First-principles data

Crystal, Symmetry, Theory, Remark, Result
Al2Ga3InN6, "P3m1, No. 156", PET-OMat-S (machine-learned potential), -, shear modulus (Hill average) 99.54 GPa; Young's modulus (Hill average) 248.5 GPa; elastic constant C11 306.1 GPa; elastic constant C12 102.3 GPa; elastic constant C13 79.74 GPa; elastic constant C33 345.0 GPa
CuAcSeO6, "P312, No. 149", SevenNet-l3i5+D3(BJ) (machine-learned potential), -, shear modulus (Hill average) 44.11 GPa; Young's modulus (Hill average) 119.7 GPa; elastic constant C11 228.7 GPa; elastic constant C12 138.1 GPa; elastic constant C13 89.76 GPa; elastic constant C33 183.6 GPa
MgPb4Se5, "R-3m, No. 166", PET-OMAD-S (machine-learned potential), -, shear modulus (Hill average) 23.10 GPa; Young's modulus (Hill average) 60.12 GPa; elastic constant C11 76.12 GPa; elastic constant C12 31.08 GPa; elastic constant C13 41.87 GPa; elastic constant C33 73.51 GPa
Al2PtRu2Ti, "Cmmm, No. 65", DFT (PBEsol), -, shear modulus (Hill average) 117.1 GPa; Young's modulus (Hill average) 299.0 GPa; Poisson's ratio (Hill average) 0.277; longitudinal speed of sound in a polycrystal 6.150 km/s; transverse speed of sound in a polycrystal 3.417 km/s; elastic Debye temperature 472.7 K
ordered Sc2Hf0.5Ti0.5In3, "I4/mmm, No. 139", MACE-MPA-0 (machine-learned potential), -, shear modulus (Hill average) 42.90 GPa; Young's modulus (Hill average) 108.2 GPa; highest zone-centre vibration of the computed cell 214.7 cm⁻¹; energy of mixing from Sc2HfIn3 and Sc2TiIn3 in the P4/mmm structure 2.003 meV/atom; Poisson's ratio (Hill average) 0.262; longitudinal speed of sound in a polycrystal 4.369 km/s
MgMnIn2F6, "Fm-3m, No. 225", MACE-MPA-0 (machine-learned potential), -, shear modulus (Hill average) 27.47 GPa; Young's modulus (Hill average) 72.10 GPa; elastic constant C11 104.2 GPa; elastic constant C12 43.89 GPa; elastic constant C44 25.82 GPa; Poisson's ratio (Hill average) 0.312
K3AuSeS, R3c, PET-OMAD-S (machine-learned potential), -, shear modulus (Hill average) 8.44 GPa; Young's modulus (Hill average) 22.09 GPa; highest zone-centre vibration of the computed cell 338.3 cm⁻¹; energy of mixing from K3AuSe2 and K3AuS2 in the R-3c structure 1.737 meV/atom; Poisson's ratio (Hill average) 0.308; longitudinal speed of sound in a polycrystal 2.898 km/s
NaAsS2, Cc, PET-OMat-S (machine-learned potential), -, shear modulus (Hill average) 11.49 GPa; Young's modulus (Hill average) 27.79 GPa; Poisson's ratio (Hill average) 0.209; longitudinal speed of sound in a polycrystal 3.398 km/s; transverse speed of sound in a polycrystal 2.061 km/s; elastic Debye temperature 232.3 K
CdAuLaSb2, "P3m1, No. 156", DFT (PBEsol), -, shear modulus (Hill average) 23.32 GPa; Young's modulus (Hill average) 61.44 GPa; elastic constant C11 111.1 GPa; elastic constant C12 39.62 GPa; elastic constant C13 37.29 GPa; elastic constant C33 68.55 GPa
ordered Sb2Se0.5Te2.5, "C2/m, No. 12", SevenNet-0+D3(BJ) (machine-learned potential), -, shear modulus (Hill average) 11.49 GPa; Young's modulus (Hill average) 31.63 GPa; Poisson's ratio (Hill average) 0.376
Cu3Zn5, "P4/mmm, No. 123", PET-OMAD-S (machine-learned potential), doubtful: it relaxed to a cell whose proportions differ from the given one's by over 8%, shear modulus (Hill average) 49.27 GPa; Young's modulus (Hill average) 129.1 GPa; elastic constant C11 165.8 GPa; elastic constant C12 83.65 GPa; elastic constant C13 97.99 GPa; elastic constant C33 130.4 GPa
Cu2SiSe3, Imm2, PET-OMat-S (machine-learned potential), -, shear modulus (Hill average) 27.27 GPa; Young's modulus (Hill average) 71.65 GPa; Poisson's ratio (Hill average) 0.314; longitudinal speed of sound in a polycrystal 4.447 km/s; transverse speed of sound in a polycrystal 2.316 km/s; elastic Debye temperature 278.1 K
ZnCN2, "R-3m, No. 166", DFT-LDA, -, shear modulus (Hill average) 22.71 GPa; Young's modulus (Hill average) 64.32 GPa; highest zone-centre vibration of the computed cell 2106 cm⁻¹; Poisson's ratio (Hill average) 0.416
Al2GaN3, "Cmc2_1, No. 36", PET-OMAD-S (machine-learned potential), -, shear modulus (Hill average) 108.4 GPa; Young's modulus (Hill average) 273.5 GPa; Poisson's ratio (Hill average) 0.261; Vickers hardness (empirical estimate) 16.37 GPa; longitudinal speed of sound in a polycrystal 8.879 km/s; transverse speed of sound in a polycrystal 5.046 km/s
GaPOS3, P1, DFT (PBEsol), -, shear modulus (Hill average) 18.40 GPa; Young's modulus (Hill average) 44.52 GPa; Poisson's ratio (Hill average) 0.210; longitudinal speed of sound in a polycrystal 4.179 km/s; transverse speed of sound in a polycrystal 2.532 km/s
PdYP, "P6_3/mmc, No. 194", r2SCAN meta-GGA, -, shear modulus (Hill average) 50.65 GPa; Young's modulus (Hill average) 133.6 GPa; elastic constant C11 228.8 GPa; elastic constant C12 117.7 GPa; elastic constant C13 76.48 GPa; elastic constant C33 149.4 GPa